Relaxed structures from a DFT study of Si on Al's site near the interface of Al2O3 on Si(001)

They can include metastable forms and reference structures, such as a clean host or a free molecule. Learned potentials proposed many of the starting structures, and made any amorphous part.

A periodic cell (Al53H4O93Si105, net moment 1 μB), relaxed in HSE06:
255
Lattice="10.8885 0 0 0 10.8885 0 0.0498 0.3116 31.9149" pbc="T T T"
O 3.997 7.117 0.106
O 9.415 1.548 0.157
Si 5.959 10.449 0.516
Si 10.592 0.518 0.571
Si 8.278 2.635 0.619
Si 0.198 5.375 0.584
Si 5.091 5.976 0.562
Si 2.503 3.256 0.651
Si 2.986 8.268 0.702
Si 7.702 8.803 0.679
Si 6.745 1.403 1.858
Si 1.331 1.616 1.892
Si 9.552 4.168 1.91
Si 1.389 6.974 1.876
Si 6.773 7.017 1.877
Si 9.508 9.725 1.855
Si 4.032 4.403 1.977
Si 4.245 9.705 1.991
Si 2.77 0.214 3.19
Si 5.407 2.866 3.175
Si 8.183 5.619 3.178
Si 10.871 8.327 3.19
Si 8.174 0.174 3.299
Si 10.877 2.881 3.354
Si 2.686 5.679 3.374
Si 5.486 8.306 3.386
Si 6.812 4.23 4.539
Si 1.382 9.701 4.539
Si 4.079 1.551 4.616
Si 9.524 6.972 4.591
Si 9.522 1.51 4.68
Si 1.356 4.256 4.686
Si 4.088 6.985 4.712
Si 6.858 9.681 4.689
Si 0.033 0.135 5.966
Si 5.454 0.173 5.984
Si 2.729 2.879 6.009
Si 8.153 2.897 5.98
Si 5.473 5.571 5.97
Si 10.876 5.623 6
Si 8.205 8.307 6.017
Si 2.713 8.365 5.991
Si 4.117 4.225 7.345
Si 1.377 1.491 7.357
Si 6.821 1.521 7.362
Si 9.529 4.239 7.354
Si 6.829 6.929 7.353
Si 1.376 6.974 7.356
Si 4.095 9.69 7.355
Si 9.582 9.67 7.351
Si 2.733 0.134 8.725
Si 8.211 0.142 8.7
Si 5.458 2.874 8.718
Si 10.894 2.854 8.706
Si 2.758 5.589 8.694
Si 8.188 5.586 8.728
Si 0.03 8.322 8.726
Si 5.463 8.302 8.7
Si 1.397 4.21 10.047
Si 4.108 1.488 10.057
Si 9.555 1.488 10.105
Si 6.835 4.215 10.082
Si 4.123 6.925 10.081
Si 9.556 6.963 10.068
Si 6.859 9.648 10.055
Si 1.383 9.658 10.11
Si 5.512 0.15 11.379
Si 2.736 2.817 11.403
Si 8.159 2.834 11.447
Si 0.04 5.591 11.377
Si 2.746 8.266 11.429
Si 8.2 8.292 11.45
Si 0.025 0.123 11.486
Si 5.523 5.592 11.452
Si 4.164 4.141 12.705
Si 9.537 4.256 12.707
Si 4.178 9.644 12.684
Si 1.412 1.48 12.836
Si 6.823 1.456 12.848
Si 1.386 6.893 12.796
Si 6.899 6.929 12.871
Si 9.526 9.644 12.855
Si 10.848 2.904 14.038
Si 2.814 5.465 14.008
Si 5.508 8.366 14.106
Si 2.862 10.948 14.071
Si 5.46 2.829 14.184
Si 8.277 5.53 14.217
Si 10.893 8.239 14.158
Si 8.143 10.995 14.257
Si 4.16 6.883 15.277
Si 1.439 4.132 15.366
Si 1.476 9.593 15.384
Si 9.523 1.589 15.483
Si 4.102 1.441 15.565
Si 6.872 4.14 15.556
Si 9.609 6.897 15.656
Si 6.76 9.644 15.692
Si 0.488 0.538 16.383
Si 2.142 2.22 16.545
Si 2.678 8.025 16.629
Si 0.502 5.741 16.744
Si 5.736 5.851 16.656
Si 8.038 2.643 17.01
Si 7.982 8.057 16.963
Si 5.622 0.41 17.058
O 1.565 6.928 17.224
O 6.871 6.877 17.313
O 7.013 1.332 17.531
H 0.151 0.289 17.831
H 4.997 5.302 17.817
O 3.615 8.58 17.818
O 2.12 2.279 18.24
O 0.362 4.958 18.199
O 8.539 8.722 18.328
O 8.473 3.182 18.466
O 5.214 0.39 18.732
Al 1.62 0.739 19.226
Al 0.967 3.513 19.22
O 1.563 9.911 19.249
Al 7.041 0.846 19.375
Al 3.716 8.155 19.468
O 2.386 4.573 19.609
O 8.784 0.546 19.699
Al 1.098 5.94 19.711
O 5.394 7.426 19.692
O 0.399 1.91 19.83
O 7.91 5.404 19.888
Al 8.641 9.547 19.859
O 5.282 4.559 19.952
O 2.232 7.357 20.035
Al 7.887 3.585 20.111
Al 6.235 5.944 20.077
O 10.663 7.106 20.092
O 6.911 10.073 20.243
O 6.667 2.272 20.332
Al 0.868 8.67 20.276
Al 4.466 11.036 20.369
O 2.867 0.879 20.564
Al 3.749 4.333 20.6
O 0.174 4.576 20.573
Al 9.112 6.477 20.7
O 4.33 9.341 20.658
O 10.196 9.55 20.665
Al 9.901 1.41 20.758
Al 6.061 8.619 20.871
O 8.082 7.973 21.03
O 9.136 2.944 21.291
O 3.973 2.898 21.624
O 5.399 0.738 21.834
O 6.194 6.372 21.827
Al 5.708 2.567 21.953
Al 2.639 1.779 22.055
O 3.357 5.342 22.076
O 1.319 9.11 22.071
O 10.661 0.734 22.226
O 6.975 3.822 22.243
Al 10.41 4.293 22.178
O 9.062 5.572 22.262
Al 10.484 9.818 22.383
O 1.436 2.99 22.485
O 6.273 9.031 22.636
Al 4.694 6.275 22.715
Al 6.753 10.832 22.728
Al 8.204 8.317 22.855
O 8.498 10.104 22.855
Al 2.145 4.506 23.068
O 0.703 5.478 23.092
O 4.044 7.81 23.089
Al 8.31 3.013 23.224
Al 7.232 5.466 23.165
O 10.011 8.191 23.154
Al 2.467 8.542 23.216
O 2.105 0.801 23.499
O 7.704 1.378 23.5
O 10.062 3.114 23.575
Al 0.319 1.714 23.731
O 5.274 2.672 23.931
Al 10.916 6.892 23.939
O 5.48 5.44 23.999
O 7.634 7.088 23.981
Al 5.079 9.063 24.088
O 3.344 9.674 24.328
O 5.885 10.711 24.354
O 2.953 3.982 24.535
O 7.963 4.333 24.462
O 1.534 7.744 24.494
Al 8.598 10.962 24.562
O 10.343 0.343 24.701
Al 4.735 4.136 24.803
Si 2.627 11.045 24.926
Al 5.379 1.344 25.057
O 8.17 9.369 25.347
O 10.23 6.191 25.375
O 1.053 2.012 25.486
O 3.767 0.999 25.595
Al 7.304 7.806 25.613
O 5.549 8.204 25.55
Al 8.824 5.171 25.706
Al 2.115 3.316 25.996
O 1.608 10.252 26.008
Al 1.935 8.349 26.141
O 8.294 0.835 26.182
Al 10.916 0.479 26.436
O 5.974 2.259 26.503
O 4.536 4.616 26.526
O 7.72 6.271 26.509
O 1.731 4.987 26.605
O 3.357 7.476 26.837
O 9.853 4.406 26.957
Al 0.215 5.838 26.999
O 0.64 7.647 27.074
Al 8.123 10.017 27.082
Al 3.252 5.721 27.229
O 3.098 2.737 27.329
O 9.935 10.008 27.328
Al 7.353 1.628 27.392
Al 5.101 8.236 27.367
O 7.158 8.509 27.438
Al 4.858 3.126 27.636
O 10.699 1.628 27.854
Al 9.8 3.142 28.153
Al 7.527 6.881 28.187
Al 10.541 8.604 28.204
O 4.683 9.636 28.253
O 7.124 11.03 28.275
O 8.074 2.857 28.396
O 5.638 6.8 28.401
O 9.226 7.514 28.631
Al 3.039 1.669 28.732
O 4.761 1.564 28.779
O 0.345 5.645 28.848
O 5.684 4.071 28.913
O 1.905 0.399 29.024
O 3.181 5.357 28.986
Al 5.537 10.849 29.126
O 8.108 5.507 29.3
Al 4.888 5.586 29.474
Al 0.6 1.716 29.552
Al 7.302 3.97 29.622
O 0.496 8.87 29.617
O 2.071 2.801 29.678
O 10.624 3.338 29.685
Al 1.368 4.441 29.747
Al 9.742 6.194 29.69
Al 1.437 10.086 30.259
O 0.357 0.544 30.939
O 5.664 10.879 30.856
O 5.542 5.633 31.055
O 7.616 3.475 31.203
H 8.116 8.721 31.198
O 10.241 6.283 31.31
H 3.4 2.933 31.538
O 2.501 9.546 31.457
O 1.461 4.658 31.651

A periodic cell (Al54H4O93Si104), relaxed in r2SCAN:
255
Lattice="10.8885 0 0 0 10.8885 0 0.0498 0.3116 31.9149" pbc="T T T"
O 3.99 7.108 0.108
O 9.408 1.516 0.163
Si 0.208 5.341 0.549
Si 5.949 10.409 0.529
Si 10.578 0.467 0.559
Si 8.267 2.603 0.614
Si 2.524 3.234 0.632
Si 5.068 5.949 0.562
Si 2.977 8.255 0.713
Si 7.7 8.77 0.665
Si 1.336 1.583 1.85
Si 6.728 1.381 1.854
Si 9.552 4.148 1.882
Si 1.37 6.952 1.859
Si 6.766 6.987 1.861
Si 9.492 9.694 1.854
Si 4.01 4.39 1.989
Si 4.239 9.681 2.007
Si 2.758 0.197 3.179
Si 5.393 2.851 3.166
Si 8.179 5.593 3.156
Si 10.859 8.303 3.18
Si 8.157 0.151 3.292
Si 10.876 2.853 3.319
Si 2.663 5.669 3.37
Si 5.485 8.277 3.382
Si 6.801 4.216 4.523
Si 1.366 9.687 4.524
Si 4.062 1.538 4.604
Si 9.508 6.952 4.577
Si 9.513 1.497 4.655
Si 1.335 4.237 4.667
Si 4.071 6.971 4.702
Si 6.843 9.663 4.682
Si 0.016 0.124 5.949
Si 5.435 0.161 5.971
Si 2.712 2.87 5.994
Si 8.142 2.884 5.959
Si 5.458 5.558 5.954
Si 10.858 5.606 5.984
Si 8.191 8.292 6.006
Si 2.698 8.357 5.976
Si 1.354 1.485 7.339
Si 6.803 1.514 7.341
Si 4.097 4.22 7.329
Si 9.507 4.231 7.338
Si 6.807 6.921 7.338
Si 1.356 6.966 7.335
Si 4.072 9.684 7.342
Si 9.563 9.662 7.335
Si 2.711 0.131 8.709
Si 8.189 0.136 8.683
Si 10.87 2.848 8.691
Si 5.44 2.872 8.698
Si 2.738 5.588 8.677
Si 8.166 5.579 8.712
Si 5.44 8.297 8.686
Si 10.9 8.316 8.707
Si 4.085 1.494 10.034
Si 1.367 4.215 10.026
Si 9.532 6.964 10.049
Si 6.829 9.651 10.039
Si 9.527 1.487 10.09
Si 6.812 4.213 10.068
Si 4.099 6.926 10.07
Si 1.357 9.658 10.091
Si 5.482 0.158 11.367
Si 2.713 2.828 11.385
Si 8.135 2.836 11.444
Si 5.501 5.59 11.443
Si 10.896 5.593 11.368
Si 2.723 8.276 11.422
Si 8.177 8.297 11.437
Si 10.882 0.118 11.474
Si 4.141 4.142 12.697
Si 9.504 4.264 12.708
Si 4.143 9.668 12.678
Si 1.375 1.493 12.809
Si 6.793 1.456 12.844
Si 1.349 6.906 12.78
Si 6.873 6.939 12.857
Si 9.491 9.652 12.852
Si 2.792 5.482 13.994
Si 10.809 2.909 14.051
Si 5.491 8.395 14.098
Si 2.824 10.97 14.082
Si 5.424 2.829 14.191
Si 8.24 5.536 14.236
Si 10.852 8.248 14.169
Si 8.116 11.001 14.274
Si 4.125 6.924 15.243
Si 1.416 4.152 15.35
Si 1.413 9.635 15.386
Si 9.475 1.613 15.516
Si 4.074 1.444 15.598
Si 6.816 4.146 15.569
Si 9.576 6.906 15.68
Si 6.729 9.649 15.716
Si 0.428 0.562 16.43
Si 2.114 2.253 16.583
Si 5.656 5.859 16.642
Si 2.663 8.087 16.609
Si 0.501 5.763 16.742
Si 7.938 8.056 17.001
Si 5.582 0.399 17.126
Si 7.972 2.673 17.073
O 1.557 6.972 17.169
O 6.831 6.852 17.281
O 6.964 1.341 17.55
H 4.854 5.339 17.768
O 3.628 8.652 17.765
H 0.101 0.32 17.869
O 0.428 4.973 18.174
O 2.098 2.324 18.254
O 8.475 8.73 18.36
O 8.381 3.255 18.505
O 5.193 0.34 18.777
O 1.594 9.977 19.215
Al 1.614 0.804 19.284
Al 0.961 3.569 19.293
Al 7.018 0.839 19.447
Al 3.779 8.201 19.421
O 5.476 7.553 19.566
O 8.772 0.551 19.668
O 2.413 4.591 19.665
Al 1.158 5.998 19.711
O 0.358 1.953 19.838
O 5.336 4.671 19.83
O 7.95 5.508 19.871
Al 8.641 9.543 19.913
Al 6.279 6.063 20.008
O 10.725 7.189 20.044
O 2.287 7.409 19.958
Al 7.773 3.681 20.194
O 6.63 2.274 20.346
Al 0.922 8.724 20.258
O 6.923 10.093 20.368
Al 4.404 11.043 20.447
O 0.1 4.706 20.509
O 2.858 0.993 20.556
Al 3.855 4.369 20.602
Al 9.216 6.476 20.706
O 4.302 9.332 20.693
O 10.236 9.61 20.653
Al 9.845 1.442 20.759
Al 6.038 8.602 20.961
O 8.186 8.016 21.072
O 9.153 3.014 21.258
O 4.105 2.971 21.664
O 6.166 6.594 21.744
O 5.283 0.701 21.892
Al 2.663 1.955 22.039
O 3.448 5.463 22.014
Al 5.86 2.499 22.088
O 7.001 4.007 22.061
O 1.373 9.162 22.058
O 1.489 3.276 22.212
Al 10.584 4.31 22.183
O 10.54 0.748 22.251
O 9.147 5.592 22.275
Al 10.564 9.837 22.368
Al 4.723 6.409 22.719
O 6.277 9.073 22.709
Al 6.732 10.875 22.727
Al 8.225 8.354 22.88
O 7.463 1.599 22.952
Al 8.382 3.087 23.035
Al 2.236 4.653 23.017
O 8.455 10.157 23.02
Al 7.286 5.513 23.108
O 0.78 5.602 23.059
O 4.036 7.898 23.167
O 10.039 8.265 23.177
Al 2.503 8.715 23.301
O 1.991 0.985 23.357
O 10.141 3.085 23.555
Al 0.275 1.61 23.777
O 5.443 2.789 23.953
O 5.543 5.525 23.953
Al 0.071 6.959 23.96
O 7.667 7.086 23.962
Al 5.055 9.177 24.161
O 3.017 4.02 24.443
O 7.998 4.316 24.358
O 3.381 9.863 24.358
O 5.962 10.804 24.441
O 1.543 7.852 24.529
Al 4.786 4.211 24.749
Al 8.705 10.666 24.72
O 10.398 11.114 24.781
Al 2.484 0.397 25.001
Al 5.368 1.447 25.063
O 10.251 6.144 25.337
O 3.692 1.526 25.489
O 1.14 1.863 25.529
O 8.274 9.155 25.487
Al 8.849 5.107 25.649
Al 7.271 7.692 25.617
O 5.555 8.216 25.569
Al 2.385 3.101 25.928
O 8.257 0.697 26.158
Al 1.95 8.37 26.213
O 1.615 10.182 26.233
O 4.542 4.532 26.503
O 1.777 4.853 26.545
O 7.704 6.164 26.491
Al 0.11 0.319 26.559
O 6.024 2.204 26.562
O 9.858 4.324 26.907
Al 0.272 5.723 26.928
O 3.369 7.403 26.86
O 0.659 7.542 27.073
Al 3.237 5.634 27.21
Al 8.117 9.867 27.196
Al 7.383 1.517 27.4
Al 5.085 8.157 27.389
O 9.92 9.92 27.435
O 3.079 2.767 27.533
O 7.106 8.4 27.509
Al 4.869 3.04 27.65
O 10.703 1.54 27.885
Al 9.829 3.075 28.12
Al 7.516 6.767 28.186
Al 10.571 8.477 28.221
O 4.664 9.558 28.285
O 7.144 10.939 28.328
O 8.108 2.754 28.396
O 5.614 6.684 28.4
O 9.222 7.421 28.631
O 4.783 1.479 28.82
O 0.369 5.559 28.801
Al 3.064 1.638 28.872
O 5.681 3.986 28.934
O 3.151 5.272 29.002
O 1.913 0.359 29.072
Al 5.534 10.766 29.141
O 8.116 5.397 29.282
Al 4.869 5.492 29.481
Al 0.589 1.666 29.582
Al 7.315 3.862 29.592
Al 9.76 6.075 29.645
O 0.554 8.743 29.629
O 10.631 3.299 29.669
Al 1.439 4.397 29.704
O 2.067 2.719 29.853
Al 1.427 10.02 30.255
O 0.296 0.451 30.931
O 5.637 10.804 30.877
O 5.506 5.578 31.071
O 7.586 3.415 31.201
H 8.111 8.699 31.179
O 10.243 6.225 31.274
O 2.489 9.561 31.497
H 3.519 2.939 31.587
O 1.491 4.642 31.645
